Calculated properties

| Formula | Space group | Theory | Result |
|---|---|---|---|
| LaY2Co2 | C2/c, #15 | DFT (r2SCAN) | per-atom electron population of the occupied La(5d) states 2.7; band center ε_5d − E_F of occupied La states -1.61 eV; per-atom electron population of the occupied La(4f) states 0.2; band center ε_4f − E_F of occupied La states -1.14 eV; per-atom electron population of the occupied Y(4d) states 2.0; band center ε_4d − E_F of occupied Y states -1.69 eV |
| Mg2Pd2Zn15 | R-3m, #166 | DFT (r2SCAN) | per-atom electron population of the occupied Pd(4d) states 9.6; band center ε_4d − E_F of occupied Pd states -3.32 eV; per-atom electron population of the occupied Zn(3d) states 10; band center ε_3d − E_F of occupied Zn states -8.03 eV |